First-principles data

(0001) GaN capped with HfO₂, model's 14 Ga atoms bonded to three N and one O in the GaN in a stack by PBEsol on HSE06 geometries (remark: atoms' shifts narrowly missed their lab check; one small model of the interface) -> mean initial-state Ga 2p binding energy shift relative to the average in the GaN interior -0.02 eV, min. initial-state Ga 2p CLS (vs. GaN interior average) -0.36 eV, maximum gallium 2p binding-energy shift neglecting final-state relaxation, relative to the GaN-interior mean 0.26 eV